{"formula": "tetragonal CuBiOTe", "sg": "P4/nmm", "case": "(100) face", "xc": "DFT-r2SCAN", "γ_surf [J m⁻²]": 0.36}
{"formula": "orthorhombic BaBF5", "sg": "Pmn2_1", "case": "(100) face, atoms: as cut", "xc": "band alignment in G0W0 (on r2SCAN's bands)", "G0W0 ionization potential [eV]": 11.05, "G0W0 electron affinity [eV]": -1.30}
{"formula": "π-Al9FeMg3Si5", "case": "(11-22) face, spin polarization neglected", "xc": "DFT-r2SCAN", "γ_surf [J m⁻²]": 1.10}
{"formula": "rhombohedral InSbSe3", "sg": "R3m", "xc": "the study of doping limits (r2SCAN+rVV10, against HSE06's band edges)", "E_C − E_F at the n-type doping limit [eV]": 0.22, "E_pin(p-type) − E_VBM [eV]": -0.30}
{"formula": "SrNb2O6", "sg": "P21/c", "case": "interstitial Mg", "xc": "the study of a defect in HSE06 (with r2SCAN's lattice and size correction)", "deepest defect level from the nearest band edge (HSE06) [eV]": 0.42}
{"formula": "cubic RuO4", "sg": "P-43n", "xc": "perturbation theory for the dielectric response (r2SCAN)", "optical dielectric constant entering the Fröhlich polaron model": 3.30}
{"formula": "Ca4Bi2O", "sg": "I4/mmm", "case": "neutral Ca vacancy, Ca-rich", "xc": "r2SCAN+rVV10", "formation energy [eV]": 3.22}
{"formula": "MgGaAlO4", "sg": "P4122", "xc": "DFT-r2SCAN", "V/N [Å^3/atom]": 9.6}
{"formula": "monoclinic GaSr2Se4", "sg": "P2_1/c", "xc": "r2SCAN+rVV10", "incompressibility [GPa]": 39}
{"formula": "monoclinic InHg2AgS4", "sg": "Cm", "xc": "DFT-HSE06", "theoretical smallest direct gap [eV]": 0.69, "bandgap calculated with spin–orbit coupling (SOC) [eV]": 0.68}
{"formula": "monoclinic V3InO9", "sg": "C2/c", "case": "(10-1) face", "xc": "r2SCAN+rVV10", "remark": "about 1.0 eV less on a face of like energy", "semi-local DFT electron affinity (EA) [eV]": 6.52, "semilocal ionisation potential IP = E_vac − E_V [eV]": 9.57}
{"formula": "Hf4Zn2O", "sg": "C2/m", "xc": "DFT-r2SCAN", "incompressibility [GPa]": 148}
{"formula": "CaMnTi2O6", "sg": "P42mc", "xc": "r2SCAN+U", "V/N [Å^3/atom]": 10.8}
{"formula": "hexagonal BiNi2Te", "sg": "P-6m2", "xc": "r2SCAN+rVV10", "ΔE_f [eV atom⁻¹]": -0.09}
{"formula": "cubic Ir2U", "sg": "Fd-3m", "xc": "DFT-r2SCAN", "shear elastic modulus [GPa]": 100, "elastic modulus [GPa]": 260}
{"formula": "triclinic TiBi8Y7Sr16O48", "sg": "P1", "xc": "r2SCANh", "remark": "the magnetic order is undecided", "maximum local magnetic moment [μ_B]": 0.16, "magnetisation μ_0M [T]": 0.01}
{"formula": "rhombohedral SnSbTe3", "sg": "R3m", "xc": "r2SCAN+rVV10", "ΔE_f [eV atom⁻¹]": -0.17}
{"formula": "tetragonal ordered AgGa0.5Al0.5Se2", "sg": "I-4", "xc": "HSEsol", "theoretical E_gap [eV]": 1.79}
{"formula": "monoclinic ordered Bi2Se0.5S2.5", "sg": "C2/m", "case": "Li_i center", "xc": "a hydrogen-like model (on r2SCAN+rVV10's band mass)", "remark": "a hydrogen-like estimate", "depth of the donor charge transition level from the CBM [eV]": 0.00, "deepest defect transition level, from the nearer of the VBM and CBM [eV]": 0.00}
{"formula": "monoclinic WHf7Sr8N16", "sg": "C2/m", "case": "(100) face", "xc": "DFT-r2SCAN", "γ_surf [J m⁻²]": 0.80}
{"formula": "Cs2Zn3SnP4", "sg": "Cm", "xc": "DFT-HSE06", "theoretical smallest direct gap [eV]": 0.82, "bandgap calculated with spin–orbit coupling (SOC) [eV]": 0.81}
{"formula": "monoclinic Ti8Si", "sg": "C2/m", "case": "slab: large", "xc": "RPBE", "E_ads(H) from RPBE [eV]": -0.96}
{"formula": "tetragonal Zn2Pd6Li", "sg": "P4_2/mnm", "xc": "DFT-r2SCAN", "ΔE_f [eV atom⁻¹]": -0.44}
{"formula": "orthorhombic GaNi9Ca2", "sg": "Cmmm", "case": "(021) face", "xc": "DFT-r2SCAN", "γ_surf [J m⁻²]": 1.75}
{"formula": "monoclinic ZrSi2O6", "sg": "C2/c", "xc": "DFT-HSE06", "ΔE_f [eV atom⁻¹]": -3.10}
{"formula": "monoclinic RhNiY3", "sg": "P2_1/m", "case": "(100) face", "xc": "the study of adsorption in BEEF-vdW (on RPBE's structures)", "BEEF-vdW error estimate for E_ads(H) [eV]": 0.13, "Bayesian error estimate for the CO adsorption energy (BEEF-vdW) [eV]": 0.42, "BEEF-vdW error estimate for the adsorption energy of H relative to that of CO [eV]": 0.35}
{"formula": "orthorhombic TaZrN3", "sg": "Pnma", "xc": "HSE06 with spin-orbit coupling", "E_g (HSE06+SOC) [eV]": 0.49, "E_inv (HSE06, negative for inverted bands) [eV]": 1.79}
{"formula": "rhombohedral ZrHf12N7", "sg": "R-3", "xc": "DFT-PBEsol", "net magnetic moment μ [Bohr magnetons per atom]": 0.00}
{"formula": "tetragonal Pd5Se4", "sg": "I4/m", "case": "(110) face", "xc": "DFT-r2SCAN", "work function φ [eV]": 5.14}
{"formula": "orthorhombic TlRuLa3", "sg": "Pnma", "xc": "DFT-r2SCAN", "shear elastic modulus [GPa]": 18, "elastic modulus [GPa]": 49}
{"formula": "Ho3AlC3", "sg": "Pmma", "case": "neutral Al vacancy, Al-rich", "xc": "r2SCAN+rVV10", "formation energy [eV]": 2.77}
{"formula": "CaZn15O16", "sg": "Cm", "xc": "B3LYP", "theoretical E_gap [eV]": 2.95}